DFT results

Q: What does PET-OMat-S (machine-learned potential) give for MgZrRhZn in F-43m?
A: The energy of formation is -0.47 eV/atom.

Task: estimate the TM result for A15 Mo3Sn in Pm-3n.
Answer: energy of formation -0.07 eV/atom

Task: estimate the hybrid DFT (HSE06) result for Sc2HfLi in P4/mmm.
Answer: energy of formation 0.08 eV/atom

Q: What does r2SCAN+SOC give for Nb2AlC in R-3m?
A: The energy of formation is -0.51 eV/atom.

Q: What does DFT-PBEsol give for ScTaN2O in Pmc21?
A: The energy of formation is -1.91 eV/atom.

Task: estimate the MS2 result for ordered Cd0.8Zn0.2Se in I-4m2 (remark: doubtful: it includes the strain energy of another functional's geometry).
Answer: energy of formation -0.58 eV/atom

Q: What does optB88-vdW give for V2Ir3Al in P4/mmm (remark: doubtful: it includes the strain energy of another functional's geometry)?
A: The energy of formation is -0.63 eV/atom.

Task: estimate the DFT-PBEsol result for ScRuGa5 in P4/mmm.
Answer: energy of formation -0.48 eV/atom

Q: What does MACE-MPA-0 (machine-learned potential) give for TiVC in P4/nmm?
A: The energy of formation is -0.61 eV/atom.

Task: estimate the HSE06+D3(BJ) result for ordered Ti0.5Hf0.5S2 in P-6m2.
Answer: energy of formation -1.51 eV/atom

Task: estimate the OFR2 result for InAu5Al in P4/mmm.
Answer: energy of formation -0.22 eV/atom

Task: estimate the DFT (LDA) result for Cd2AgInS4 in Cm (remark: doubtful: it includes the strain energy of another functional's geometry).
Answer: energy of formation -0.55 eV/atom